Within DFT-r2SCAN, UFeSi₂ in Pbcm, No. 57 is found to have a magnetization M of 0.00 μ_B/atom.
ThC₂Cl₂ in Pmmn, No. 59 was studied in r2SCAN+rVV10, where its V/N equals 20.8 Å3/atom.
Experimentally, NiCr2O4 (phase not stated) has a formation enthalpy of -2.0345 eV/atom (298 K). NiCr₂O₄ in P2/m, No. 10 was studied in r2SCAN+U, where its heat of formation equals -1.94 eV atom⁻¹.
Within r2SCAN+U, Mg₂CoMnO₄ in R3m, No. 160 is found to have a mass density of 4.79 g/cc and a decomposition energy ΔEd (compound minus competing phases) of 21 meV atom⁻¹.
RbSb₂ in C2/m, No. 12 was studied in r2SCAN+rVV10, where its V/N equals 40.0 Å3/atom.
Within r2SCAN+rVV10, K₂YBiSe₄ in P2/m, No. 10 is found to have a ΔE for loss of solid elemental Se of 1.08 eV per Se atom and a mass fraction released as Se in the first step of 11.4 %.
MoNiPt in Imm2, No. 44 was studied in DFT-r2SCAN, where its magnetization M equals 0.00 μ_B/atom.
LiDyS₂ in P-3m1, No. 164 was studied in r2SCAN+rVV10, where its heat of formation equals -2.08 eV atom⁻¹.